DFT results

[rev-vdW-DF2//r2SCAN+rVV10] Si(100) (2×1) reconstructed surface with every dimer atom capped by one H, reaction Si-H* + MoCl5 → Si-Cl* + MoHCl4, cell footprint 1.18 nm² (remark: not checked against measurements): final-state energy with products adsorbed, relative to reactants at infinite separation = -0.53 eV, E(separated products) − E(separated reactants) = -0.14 eV, E_des of the gaseous product = 0.39 eV